At the DFT-r2SCAN level, Na3EuTi2Nb2O12 (space group P1, #1) shows a ⟨q_Bader⟩(Na) of 0.89 e, a ⟨q_Bader⟩(Eu) of 2.09 e, a ⟨q_Bader⟩(Ti) of 2.35 e, a ⟨q_Bader⟩(Nb) of 2.85 e and a ⟨q_Bader⟩(O) of -1.26 e.
At the DFT-r2SCAN level, iridium germanide (Ir4Ge5) (space group P21/m, #11) shows a modulus of rigidity of 78.6 GPa, an E-modulus of 206 GPa, a Poisson's ratio (μ) of 0.31, a density of 13.1 g/cm³, a bulk modulus (K) of 182 GPa and a universal elastic anisotropy index of 0.13.
At the DFT-HSE06 level, intermetallic PaInBi2 (space group P4/mmm, #123) shows a calculated bandgap of 0.00 eV.
At the DFT-r2SCAN level, intermetallic LaRuSn2 (space group P21/m, #11) shows a plasma frequency ω_p of 3.04 eV, an rms band velocity at the Fermi level of 5.19 ×10⁵ m/s, a ρ_0λ product of 28.4 ×10⁻¹⁶ Ω m², an ω_p,min of 2.35 eV, a maximum Drude plasma frequency of 3.41 eV and a resistivity scaling figure of merit ρλ for the best axis of 22.8 ×10⁻¹⁶ Ω m².
At the r2SCAN+rVV10 level, CdSn2O2BrCl (space group Cm, #8) shows an O 2p orbital occupancy per atom of 5.0, an occupied O 2p band center relative to the valence band maximum of -3.71 eV, a Br 4p orbital occupancy per atom of 5.5, an occupied Br 4p band center relative to the valence band maximum of -2.46 eV, a Cl 3p orbital occupancy per atom of 5.6 and an occupied Cl 3p band center relative to the valence band maximum of -2.92 eV.
At the DFT-r2SCAN level, Ba2Pt6SiAs (space group R-3m, #166) shows a DOS at the Fermi level (SOC included) of 0.40 per eV per atom.
At the DFT-r2SCAN level, Fe2IrSi (space group P4mm) shows a saturation magnetic polarisation J_s of 1.21 T and a spin polarisation at the Fermi level of 12 %.
According to r2SCAN+rVV10, calcium iridium antimonide (Ca2IrSb2) (space group C2/m, #12) has an imaginary part of the interband dielectric function at 0.5 eV of 30, an imaginary part of the interband dielectric function at 0.75 eV of 21, an imaginary part of the interband dielectric function at 1 eV of 20, an imaginary part of the interband dielectric function at 1.25 eV of 14, an imaginary part of the interband dielectric function at 1.5 eV of 12 and an imaginary part of the interband dielectric function at 2 eV of 10.